{"formula": "Na2TaNbO6 (sodium tantalum niobium oxide)", "sg": "R3m, no. 160", "xc": "MACE-MPA-0+D3(BJ) (machine-learned potential)", "formation enthalpy [eV per atom]": -2.72}
{"formula": "Cu2Zn", "sg": "I4/mmm", "case": "(100) surface, 6.6 Å film", "xc": "PBE", "average DOS within approximately ±0.2 eV of the Fermi level [states/eV per atom]": 0.353}
{"formula": "As1 Be4 Ca2 P3", "sg": "Cm, no. 8", "xc": "PBE", "formation enthalpy [eV per atom]": -0.72}
{"formula": "ordered Ga0.6Al0.4As", "sg": "Cm, no. 8", "case": "C substitutional on As (site 5 of 5), 1 out of 15", "xc": "PBEsol", "a-axis length [Å]": 13.12, "unit-cell edge length b [Å]": 3.944, "lattice parameter c [Å]": 9.677, "average bond length at the dopant site (4 nearest neighbors) [Å]": 2.004, "relative change in mean atomic volume [%]": -4.297}
{"formula": "MgNiO2 (magnesium nickel oxide)", "sg": "R-3m, no. 166", "case": "neutral interstitial O, supercell of 28 atoms", "xc": "r²SCAN", "net μ_spin per cell [μ_B]": 14, "highest spin moment of any atom [μ_B]": 1.638}
{"formula": "sodium metaantimonite", "sg": "C2/c, no. 15", "case": "(001)-oriented surface, film 6.6 angstroms in thickness", "xc": "PBEsol", "specific surface energy [J/m²]": 0.48}
{"formula": "ordered AlAs0.25P0.75", "sg": "P-43m, no. 215", "xc": "PBEsol", "empirical Vickers hardness estimate [GPa]": 6.662, "polycrystalline longitudinal sound velocity [km s⁻¹]": 7.224, "transverse sound velocity vt of the polycrystalline aggregate [km s⁻¹]": 4.028, "θD^el [K]": 483.6}
{"formula": "4H-ZnSe", "sg": "P63mc", "case": "(10-10) surface, 3.5 Å film", "xc": "PBEsol", "valence band maximum below the vacuum level [eV]": 5.77, "measured": "ZnSe (F-43m): ionisation energy = 6.82 eV (vacuum-cleaved surface)"}
{"formula": "ordered Ga0.5Al0.5Sb", "sg": "R3m, no. 160", "case": "(11-20)-oriented surface, film 8.6 angstroms in thickness", "xc": "HSE06@PBE", "theoretical band-gap energy [eV]": 1.15}
{"formula": "ordered Mg0.5Zn0.5O", "sg": "P3m1, no. 156", "case": "(11-20)-oriented surface, film 4.9 angstroms in thickness", "xc": "revPBE", "valence band maximum below the vacuum level [eV]": 5.53}
{"formula": "CaN2", "sg": "I4/mmm", "case": "(100) surface, 5.4 Å film", "xc": "PBE", "average nearest-neighbor distance [Å]": 1.629, "z_max − z_min of the slab's atomic positions [Å]": 3.869, "minimum nearest-neighbour distance [Å]": 1.194}
{"formula": "magnesium monoxide", "case": "(110)-oriented surface, film 9.0 angstroms in thickness", "xc": "revTPSS", "specific surface energy [J/m²]": 2.36, "measured": "MgO (Fm-3m): mean surface energy = 1 J/m² (298 K, in vacuum)"}
{"formula": "TiSiO4", "sg": "F-43m", "case": "neutral Ti vacancy, 24-atom cell", "xc": "PBEsol", "net μ_spin per cell [μ_B]": 4, "highest spin moment of any atom [μ_B]": 0.620}
{"formula": "Al4 As1 O16 P3", "sg": "I-4, no. 82", "xc": "PBE", "remark": "doubtful: it includes the strain energy of another functional's geometry", "formation enthalpy [eV per atom]": -2.50}
{"formula": "Pt3Al", "sg": "I4/mcm", "case": "(101) surface, 4.5 Å film", "xc": "PBEsol", "average nearest-neighbor distance [Å]": 2.621, "z_max − z_min of the slab's atomic positions [Å]": 2.205, "minimum nearest-neighbour distance [Å]": 2.618}
{"formula": "intermetallic CoNiAl2", "sg": "P21, no. 4", "case": "(100)-oriented surface, film 13.7 angstroms in thickness", "xc": "optB88-vdW", "remark": "doubtful: it includes the strain energy of another functional's geometry", "specific surface energy [J/m²]": 1.98}
{"formula": "Mg1 O6 Si2 Zn1", "sg": "R3, no. 146", "xc": "MS2", "theoretical band-gap energy [eV]": 4.60}
{"formula": "CGSe", "sg": "P-4m2, no. 115", "case": "Zn substitutional on Ga, 1 out of 8", "xc": "PBEsol", "substitutional energy [eV]": 0.02}
{"formula": "WRu3O8 (tungsten ruthenium oxide)", "sg": "Pmmm, no. 47", "case": "neutral vacancy on the O sublattice (site 4 of 4), supercell of 24 atoms", "xc": "r²SCAN", "remark": "doubtful: the cells may differ in a second way, such as a distortion that only some of them made, so their differences needn't come from the stated change", "maximum atomic displacement in the host lattice [Å]": 0.308}
{"formula": "cubic strontium difluoride", "sg": "Fm-3m, no. 225", "xc": "PBE", "formation enthalpy [eV per atom]": -3.92, "measured": "formation enthalpy = -1216.3 kJ/mol (298 K)"}
{"formula": "Ge1 Mg1 N4 Pb2", "sg": "I-4, no. 82", "case": "neutral vacancy on the Ge sublattice, 32-atom host supercell, chemical potentials taken from the elemental phases", "xc": "PBE", "remark": "doubtful: it includes the strain energy of another functional's geometry", "ΔEf [eV]": 4.54}
{"formula": "intermetallic Pd3Fe", "sg": "Pmmn, no. 59", "xc": "MEAM (force field)", "volume per atom [Å3/atom]": 14.3}
{"formula": "Ge3Si3N8", "sg": "P-6", "case": "neutral Si vacancy, 28-atom cell, from the pure elements", "xc": "PBEsol", "ΔEf [eV]": 11.84}
{"formula": "TiTaNbC3 (titanium tantalum niobium carbide)", "sg": "Imm2, no. 44", "case": "(010)-oriented surface, film 6.6 angstroms in thickness", "xc": "PBEsol", "average nearest-neighbor distance [Å]": 2.131, "z_max − z_min of the slab's atomic positions [Å]": 4.495, "minimum nearest-neighbour distance [Å]": 2.062}